Q: What does DFT-PBEsol give for Zr2Mg (I4/mmm)?
A: The formation energy is -0.01 eV per atom.

Task: estimate the SCAN+rVV10 result for K2MnCl5Br (I4mm) (remark: doubtful: it includes the strain energy of another functional's geometry).
Answer: formation energy -1.72 eV per atom